amorphous phase of In-Ga-Zn-O with 3:1:2 cation stoichiometry, O atom (bonded to 1 In, 1 Ga and 2 Zn; 3.65 Å from the defect) at interstitial H (charge -1; as a hydroxyl; nearest metals Zn at 2.4 Å, Zn at 2.4 Å, In at 2.6 Å, In at 2.7 Å and In at 2.9 Å) by LAK on r2SCAN geometries (remark: such values missed their lab check; a learned potential made the glass; the structure isn't a minimum in HSE06; it may ionize in a larger cell; metals trap two of the electrons, and in HSE06 such forms are almost never as stable as charge +1; includes a lasting rearrangement of the glass) → nuclear quadrupole coupling constant C_Q of ¹⁷O 3.01 MHz
InGaZnO₄ in the amorphous phase, O atom (bonded to 2 In and 1 Ga; 3.48 Å from the defect) at an O vacancy holding one H (charge -1; as H on metal; the missing O was bonded to 3 In and 1 Ga; nearest metals Ga at 1.5 Å, Zn at 1.9 Å, Ga at 2.2 Å, Zn at 3.2 Å and Ga at 3.3 Å) by HSE06 on r2SCAN geometries (remark: such values missed their lab check; a learned potential made the glass; metals trap two of the electrons, and in HSE06 such forms are almost never as stable as charge +1) → nuclear quadrupole coupling constant C_Q of ¹⁷O 5.59 MHz
amorphous In-Ga-Zn oxide (In:Ga:Zn = 4:2:3), O atom (bonded to 4 Zn; 2.77 Å from the defect) at interstitial H (charge -1; as H on metal; nearest metals Zn at 1.8 Å, In at 1.9 Å, Zn at 3.0 Å, Zn at 3.1 Å and In at 3.2 Å) by r²SCAN (remark: such values missed their lab check; a learned potential made the glass; usually not the lowest form at this charge) → nuclear quadrupole coupling constant C_Q of ¹⁷O 2.67 MHz, ηQ 0.87
amorphous phase of In-Ga-Zn-O with 2:1:2 cation stoichiometry, O atom (bonded to 1 In and 2 Ga; 2.92 Å from the defect) at an O vacancy holding one H (charge +1; as H on metal; the missing O was bonded to 1 In, 1 Ga and 1 Zn; nearest metals Ga at 1.8 Å, Zn at 1.9 Å, In at 2.2 Å, In at 3.5 Å and Ga at 3.5 Å) by LAK on r2SCAN geometries (remark: such values missed their lab check; a learned potential made the glass) → nuclear quadrupole coupling constant C_Q of ¹⁷O -3.04 MHz